First-principles data

- ordered Zr0.5Ti0.5S [Pmmn], (2+2) SL: r2SCAN volume 16.3 Å³/atom
- BaCaO4 [Cmme], 2 + 2 superlattice: HSE06 volume 14.6 Å³/atom
- ordered Cs1.5Rb0.5KAs [P3m1]: r2SCAN volume 43.6 Å³/atom
- ordered HfRuSi0.5Ge0.5 [P-6m2], (1+1) SL: optB88-vdW volume 16.6 Å³/atom